Calculated properties

potassium hexabromoiridate(IV) (K2IrBr6) (Fm-3m, #225) was studied in GGA-PBEsol, where its density of states within about 0.2 eV of the Fermi level equals 0.817 states/eV per atom, its shear modulus (Hill average) equals 5.21 GPa, its Young's modulus (Hill average) equals 14.17 GPa, its elastic constant C11 equals 19.17 GPa, its elastic constant C12 equals 15.68 GPa and its elastic constant C44 equals 10.39 GPa.

Within GGA-PBEsol, Ni7 Zn3 (C2/m, #12) is found to have a density of states within about 0.2 eV of the Fermi level of 0.960 states/eV per atom, a spin polarisation near the Fermi level of -33.06 % and a largest spin moment on one atom of 0.311 μB.

The (100) surface of Co2PdSi2 (P4/mbm) (13.2 Å film) was studied in GGA-PBEsol, where its density of states within about 0.2 eV of the Fermi level equals 0.668 states/eV per atom.

La2 P1 Te1 (R3m, #160) was studied in HSE, where its density of states within about 0.2 eV of the Fermi level equals 0.533 states/eV per atom and its mean Fermi velocity equals 3.803 10⁵ m/s.

Within LDA, Ru1 Ta1 Zr1 (I4mm, #107) is found to have a density of states within about 0.2 eV of the Fermi level of 0.420 states/eV per atom and a mean Fermi velocity of 5.548 10⁵ m/s.

Within r²SCAN, the (110) facet of orthorhombic Ti3Sn (slab thickness = 10.0 Å) is found to have a density of states within about 0.2 eV of the Fermi level of 1.115 states/eV per atom.

The (100) surface of Fe3Co2Pt4 (C2/m) (7.9 Å film) was studied in BEEF-vdW, where its density of states within about 0.2 eV of the Fermi level equals 0.915 states/eV per atom, its spin polarisation near the Fermi level equals -55.03 % and its largest spin moment on one atom equals 3.056 μB.

Within HSEsol, Co1 Fe1 Pt1 (I4mm, #107) is found to have a density of states within about 0.2 eV of the Fermi level of 0.362 states/eV per atom, a spin polarisation near the Fermi level of -41.83 % and a largest spin moment on one atom of 3.354 μB.

The (10-10) facet of Cu1 Pd2 Pt3 (P-3m1, #164) (slab thickness = 4.7 Å) was studied in GGA-PBEsol, where its density of states within about 0.2 eV of the Fermi level equals 1.546 states/eV per atom.

Within r²SCAN, the (110) facet of Ir1 Pd1 Si2 (P2_1/m, #11) (slab thickness = 8.8 Å) is found to have a density of states within about 0.2 eV of the Fermi level of 0.408 states/eV per atom.

The (110) surface of Y3PdZn2 (P4/mmm) (9.9 Å film) was studied in HSE, where its density of states within about 0.2 eV of the Fermi level equals 0.683 states/eV per atom.

Within r2SCAN+SOC, the (10-10) facet of Al3 Ge2 Mg3 Pt1 (P-62m, #189) (slab thickness = 11.7 Å) is found to have a density of states within about 0.2 eV of the Fermi level of 0.198 states/eV per atom.

The (010) facet of Au4 Cu2 Zn3 (C2/m, #12) (slab thickness = 3.8 Å) was studied in HSE (remark: doubtful), where its density of states within about 0.2 eV of the Fermi level equals 0.291 states/eV per atom.

The (100) facet of Ag5 Mg1 Sr1 (I-4m2, #119) (slab thickness = 7.2 Å) was studied in r2SCAN+SOC (remark: doubtful), where its density of states within about 0.2 eV of the Fermi level equals 0.354 states/eV per atom.

Within r²SCAN, a (110) surface slab of Ca1 S2 Y1 (t_film ≈ 11 Å, surface ∥ parent {100}_cubic, outermost Ca → Ba) is found to have a density of states within about 0.2 eV of the Fermi level of 0.572 states/eV per atom.

Within GGA-PBEsol, the (110) facet of Au1 Ca1 In1 Mg1 (Cmc2_1, #36) (slab thickness = 8.2 Å) (remark: doubtful) is found to have a density of states within about 0.2 eV of the Fermi level of 0.569 states/eV per atom.

A (010) surface slab of In1 Sn5 (~14 Å slab cut parallel to {110} of the tetragonal parent structure, with Pb occupying the outermost Sn sites) was studied in HSE, where its density of states within about 0.2 eV of the Fermi level equals 0.418 states/eV per atom.

Within SG4, the (001) surface of Hf5TaRu6 (Immm) (6.8 Å film) is found to have a density of states within about 0.2 eV of the Fermi level of 0.663 states/eV per atom.

Within rev-vdW-DF2, a 2D sheet of Mo2 Nb1 S5 Se1 (Cm, #8) (2 layers thick) is found to have a density of states within about 0.2 eV of the Fermi level of 0.382 states/eV per atom.

The (001) facet of Ba2 Bi2 Sn1 (Immm, #71) (slab thickness = 5.1 Å) was studied in GGA-PBEsol, where its density of states within about 0.2 eV of the Fermi level equals 0.976 states/eV per atom.

VMo6 (R-3m) was studied in r2SCAN+rVV10, where its density of states within about 0.2 eV of the Fermi level equals 0.494 states/eV per atom.

The (110) facet of Cu2 Mg1 Y1 (Fm-3m, #225) (slab thickness = 9.3 Å) was studied in HSE, where its density of states within about 0.2 eV of the Fermi level equals 0.605 states/eV per atom.

Al5 Fe1 Ru4 (P4/mmm, #123) was studied in HSE, where its density of states within about 0.2 eV of the Fermi level equals 0.394 states/eV per atom, its spin polarisation near the Fermi level equals -17.02 % and its largest spin moment on one atom equals 2.540 μB.

Within r²SCAN, Ag1 Hf1 Zn1 (P-6m2, #187) is found to have a density of states within about 0.2 eV of the Fermi level of 0.558 states/eV per atom and a mean Fermi velocity of 5.212 10⁵ m/s.